## Mn2AlSb (space group P2_1)
DFT-PBEsol results
remark: doubtful: it includes the strain energy of another functional's geometry
ΔHf: 0.03 eV atom⁻¹

## TaVO5 (space group Pm)
vdW-DF-C09 results
ΔHf: -2.70 eV atom⁻¹

## Ga2PAs (space group P3m1), P3m1 order with 17% unlike pairs
PET-OMat-S+D3(BJ) (machine-learned potential) results
ΔHf: -0.34 eV atom⁻¹

## Pb3Hg2Se5 (space group C2/m)
DFT-PBEsol results
ΔHf: -0.34 eV atom⁻¹

## Pb7C3Ge4 (space group R3m)
DFT-PBE results
ΔHf: 0.90 eV atom⁻¹

## MgZn6O7 (space group C2/m)
DFT-PBE results
ΔHf: -1.47 eV atom⁻¹

## MgCoO2 (space group P3m1)
DFT (LDA) results
remark: doubtful: it includes the strain energy of another functional's geometry
ΔHf: -1.83 eV atom⁻¹

## ordered In0.5Ga0.5AlO3 (space group R3)
DFT-PBE results
remark: doubtful: it includes the strain energy of another functional's geometry
ΔHf: -2.25 eV atom⁻¹